DFT results

r²SCAN run on NbSi₂O₆ (space group #162), +1.5% uniaxial deformation along [0001] finished: a = 4.614 Å, unit cell dimension c = 4.500 Å, ρ_calc = 4.905 g cm⁻³, mean nearest-neighbour distance = 1.813 Å, shortest bond length from Nb to its first coordination sphere = 2.081 Å, distance from niobium to the furthest atom in its first coordination sphere = 2.081 Å
r²SCAN run on Nb₂Ru (space group #139) finished: a = 3.200 Å, unit cell dimension c = 9.682 Å, ρ_calc = 9.608 g cm⁻³, mean nearest-neighbour distance = 2.762 Å
r²SCAN run on GaAl₃SbAs₃ (space group #156) finished: a = 4.089 Å, unit cell dimension c = 13.51 Å, ρ_calc = 4.220 g cm⁻³, mean nearest-neighbour distance = 2.487 Å
r²SCAN run on Bi₂InS₄I (space group #12), biaxially strained by +1.5% in the (001) plane finished: a = 12.91 Å, cell parameter along the b axis = 4.013 Å, unit cell dimension c = 9.842 Å, ρ_calc = 5.785 g cm⁻³, mean nearest-neighbour distance = 2.724 Å, shortest bond length from I to its first coordination sphere = 3.450 Å